DFT results

- C7H5Br2NO2 [P-1, no. 2], at 3 gigapascals: PBEsol+D3 (remark: doubtful) electron effective mass 5.64 m0
- C6H6S6 [P21/c, no. 14]: rVV10 electron effective mass 1.43 m0
- layered perovskite K2SrTa2O7, -2% uniaxial strain parallel to [110]: DFT-r2SCAN electron effective mass 0.46 m0
- TiMo2S8 [P-3m1, no. 164], in the ZrMo2S8 lattice: r2SCAN+D3(BJ) (remark: doubtful: the result may have an error that comes from the set-up or the analysis) electron effective mass 1.43 m0
- C2H8N6NiS2 [P21/c], at 2 GPa: rVV10 (remark: doubtful) electron effective mass 2.54 m0
- ordered Ba0.5Ca0.5AgTeF [P4mm, no. 99]: DFT-PBEsol electron effective mass 0.22 m0
- ScBiS3 [R3c, no. 161], (0001) biaxial strain, ε_∥ = +2%, ε_⊥ = 0: vdW-DF2 (remark: doubtful) electron effective mass 1.14 m0
- C10F4N4S4 [P21/c, no. 14], in the C10H4N4S4 lattice: r2SCAN+D3(BJ) electron effective mass 2.63 m0
- SnPt3S8 [C2/m], +2.4% biaxial strain in the (100) plane: r2SCAN+rVV10 electron effective mass 0.41 m0
- pyrochlore lanthanum zirconium oxide, (001)-plane biaxial strain: +2%: DFT-PBEsol electron effective mass 0.93 m0
- WS2 (tungsten(IV) sulfide) [P-6m2, no. 187], (0001)-plane biaxial strain: +1.5%: rev-vdW-DF2 (remark: doubtful) electron effective mass 0.45 m0
- Ta4Ir5P5 [I-4], at 4 GPa: DFT-r2SCAN (remark: doubtful) electron effective mass 0.38 m0
- B2PAs [I-42d], +1.6% uniaxial strain along [001]: DFT-r2SCAN electron effective mass 0.29 m0
- ZnGaF5 [Immm, no. 71], +3% uniaxial strain parallel to [100]: DFT-PBEsol electron effective mass 0.42 m0
- C2H8IN [C2/m, no. 12]: rVV10 electron effective mass 0.80 m0
- delafossite CuAlO2 [R-3m], +2% uniaxial strain along [0001], other dimensions held: DFT-HSE06 electron effective mass 0.64 m0